We ran r2SCAN on YSc5Al6 (Immm) and found that its heat of formation is -0.45 eV/atom.